Calculated properties

crystal; case; method; remark; energetically favored charge state with the Fermi level at the top of the valence band of amorphous Al2O3 [e]; equilibrium charge state at EF = EC in a-Al2O3 [e]
O vacancy near the amorphous Al2O3/amorphous SiO2 interface; 2.6 Å into the amorphous Al2O3 from interface 1; HSE06 hybrid DFT; "one site in one model; shallow levels aren't counted; includes a wider rearrangement of the stack; a lower structure may be missing"; 2; -2